DFT results

GaN(0001) with OH (θ = 3/4) and H2O (θ = 1/4) coadsorbed on separate top-layer Ga atoms, surface O atom (bonded to 2 H and Ga; donating 2 H bonds to O; level with the adsorbate-free surface's top heavy atom; one of 2 alike) beside the adsorbed product of the step O-H* + ZnEt2 → O-ZnEt* + C2H6, coverage 0.95 × 10¹⁴ cm⁻²; r2SCAN+rVV10 (remark: the slab has an unscreened polarization field; the surface is metastable, as it has a lower form; the product may have lower forms); distance from O to its nearest bonded H neighbour: 1.00 Å; d_max(O–H): 1.03 Å; length of the O–Ga bond: 1.94 Å; minimum d(H···A) for hydrogen bonds donated to O: 1.56 Å
amorphous mixed oxide of indium, gallium and zinc in the atomic proportions 2:1:3, Zn atom (bonded to 4 O; 3.91 Å from the defect) at interstitial H (charge -1; as H on metal; nearest metals Zn at 1.6 Å, In at 1.9 Å, In at 3.1 Å, In at 3.3 Å and Zn at 3.5 Å); DFT-r2SCAN (remark: such values missed their lab check; a learned potential made the glass; usually not the lowest form at this charge); zinc-67 quadrupolar coupling C_Q: 22.1 MHz; electric field gradient asymmetry parameter: 0.30
interstitially dissolved F in the subsurface region of CoAl(110) terminated by Al and Co, F coverage 4.4 atoms/nm² (3 per cell), most weakly bound atom at its most stable subsurface site within 2.15 Å of the surface, the rest staying adsorbed; BEEF-vdW on rescaled rev-vdW-DF2 geometries (remark: the same calculation in rev-vdW-DF2 missed its lab check on pure metals); energy with respect to surface-adsorbed F: 4.49 eV
Re(0001) (clean surface), ordered monolayer of the carboxylic acid C5H10O2 (R-COOH → RCOO* + ½ H2, R = butyl), 3.81 molecules/nm², 1 per cell; optB88-vdW on rev-vdW-DF2 geometries (remark: this kind of calculation missed its lab check; such changes were mostly too negative; noisy by about 0.05 eV); work-function modification Δϕ due to the coating: -1.36 eV
Ag (Fm-3m), in tension along [100], other stresses relaxed; DFT-r2SCAN (remark: this method missed its lab check; in r2SCAN an instability sets in before the peak); ideal tensile strength σ_ideal at the first Cauchy stress maximum: 13.9 GPa; theoretical strength as a fraction of the modulus of elasticity E: 0.338
the reaction Ir(acac)3* → Ir(acac)2* + acac* on Ir(111) precovered with 3.1 C2H5 per nm², 1.61 nm² cell, acac: acetylacetonate; harmonic transition-state theory on RPBE//rev-vdW-DF2 (remark: any barrier to entering the layer is left out; DFT didn't follow the whole path; may be too fast, as any rise to the separated fragments isn't counted); log₁₀ of the reaction probability per gas-surface collision at 300 °C, without blocking by the layer: -55.4
tantalum nitride (Fm-3m), unsupported Ø 1.02 nm nanowire with [110] axial orientation, made, 24 atoms per unit cell, composition Ta12N12, T = 300 K, transport along the wire axis, projected onto atomic spheres; DFT-r2SCAN (remark: magnetic here, unlike the bulk, perhaps spuriously; another spin state competes); G_undercoordinated/G_total (ballistic): 63.0 %
adsorbed CH3C(CH)NH2 → adsorbed CH2C(CH)NH2 + adsorbed H on θ-CuAl2(101) with Al/Cu termination; optB88-vdW//rev-vdW-DF2 (remark: not checked against measurements; the surface itself rearranges); Δ_rE for separately adsorbed species: 0.42 eV
HfO2/SiO2 on Si(001), Hf atom (bonded to 6 O at 1.92 to 2.24 Å; 2.4 Å from the defect's centre; 2.3 Å into the amorphous HfO2 from the SiO2/HfO2 interface nearest the channel's upper face) at an O vacancy (charge +2; 1.1 Å into the amorphous HfO2 from the SiO2/HfO2 interface nearest the channel's upper face) in a stack; r2SCAN ΔSCF on HSE06 geometries (remark: atoms' shifts narrowly missed their lab check; one small model of the interface; includes a wider rearrangement of the stack; a final state kept from drawing electrons into an empty level; the frozen core made Hf's shifts 21% too large in test molecules); Hf 4f binding energy shift relative to the average inside the defect-free amorphous HfO2: 0.25 eV
O2 adsorbed on bare tetragonal SrTiO3(001), TiO2-ended, coverage 0.83 per nm², intact; rev-vdW-DF2//r2SCAN+rVV10 (remark: not checked against measurements; the real surface's reconstruction is left out); ΔE_ads (negative means binding): -0.18 eV
InSb (F-43m) with C on 6.25% of the In sites (9.0×10²⁰ cm⁻³), periodic array of neutral dopants, at the undoped r2SCAN+rVV10 lattice, no spin-orbit coupling; HSE06 on r2SCAN geometries (remark: not checked against measurements; unreliable, as the coarse k-mesh may polarize the carriers falsely; its carriers are neither clearly free nor bound); total spin moment per impurity: 0.50 μB; μ(C): 0.05 μB; spin magnetic moment on the atoms coordinating C: 0.15 μB
amorphous indium gallium oxide with an atomic In:Ga ratio of 1:5, O atom (neighbours Ga at 1.98 Å (which has 5 O), Ga at 1.99 Å (5 O), In at 2.08 Å (4 O)), pristine, quenched model 7; r2SCAN ΔSCF (remark: not checked against measurements; a learned potential made the glass); O 1s binding energy relative to the average for oxygen in the defect-free film: -0.83 eV